1. solid Pt(C9H5F5NO)2 (C9H5F5NO has SMILES [O-]C(=Cc1ccccn1)C(F)(F)C(F)(F)F), molecular crystal, space group P21/c, 2 formula units per primitive cell, hypothetical packing copied from the Pd analogue: r2SCAN+rVV10//rev-vdW-DF2 (remark: the same calculation in rev-vdW-DF2 missed its lab check on differences between like compounds) subl. enthalpy (298 K) 172.7 kJ mol⁻¹